orthorhombic RhNiMg4 (Cmmm, orthorhombic), -3% (010) biaxial strain / PET-OMat-S (machine-learned potential) / strain energy Es: 12.73 meV atom⁻¹ / mean in-plane stress σ∥ (positive = tensile): -4.293 GPa
Cu2GeS3 (Imm2) / LDA (remark: doubtful: it includes the strain energy of another functional's geometry) / ΔEf: -0.43 eV atom⁻¹ [observed: Cu2GeS3 (Cc): formation enthalpy -226 kJ/mol (298 K, EMF)]
cubic Ag3Pt (Pm-3m, cubic), under 4 GPa pressure / SevenNet-l3i5 (machine-learned potential) / V/N: 16.8 Å3/atom
monoclinic Ga2Fr2P2O (C2/m, monoclinic), same cell size and shape as Fr2Ga2As2O / GGA-PBEsol (remark: without LO-TO splitting) / top zone-centre optical mode: 573 cm^-1